Within MACE-MPA-0 (machine-learned potential), ordered Pd₂Ge₀.₅Sn₀.₅ (P6̄m2) is found to have an elastic constant C11 of 166.4 GPa, an elastic constant C12 of 175.3 GPa, an elastic constant C13 of 87.56 GPa, an elastic constant C33 of 174.6 GPa and an elastic constant C44 of 14.69 GPa.

Within PBE+U, CsVSiO₄ (P6₃) is found to have a net moment of 0.29 μB per atom.